DFT results

Q: What does DFT-HSE06 give for tetragonal La2MnPd3P4 (space group P-4m2) (remark: not the ground state; doubtful; without LO-TO splitting)?
A: The ω_max(Γ) is 306 cm^-1.

Q: What does CHGNet 0.3.0+D3(BJ) (machine-learned potential) give for triclinic C14H4S12 (space group P-1) (at 2 GPa) (remark: without LO-TO splitting)?
A: The ω_max(Γ) is 3229 cm^-1.

Task: estimate the PET-OMat-S (machine-learned potential) result for tetragonal Sr2Cd3ZnGa4 (space group P-4m2) (remark: without LO-TO splitting).
Answer: ω_max(Γ) 180 cm^-1

Task: estimate the rVV10 result for C28H20F4N6 (space group P21/m) (remark: without LO-TO splitting).
Answer: ω_max(Γ) 3381 cm^-1

Q: What does vdW-DF3-opt2 give for tetragonal SrTe3 (space group P-42_1m) (remark: without LO-TO splitting)?
A: The ω_max(Γ) is 154 cm^-1.

Task: estimate the SevenNet-l3i5 (machine-learned potential) result for tetragonal NbPt (space group P4/nmm) (remark: without LO-TO splitting).
Answer: ω_max(Γ) 208 cm^-1

Q: What does DFT-HSE06 give for cubic MgMnCuPt (space group F-43m) (remark: not the ground state; without LO-TO splitting)?
A: The ω_max(Γ) is 279 cm^-1.

Task: estimate the MACE-MPA-0 (machine-learned potential) result for tetragonal La2Ni4AlSi3 (space group P-4m2) (remark: without LO-TO splitting).
Answer: ω_max(Γ) 289 cm^-1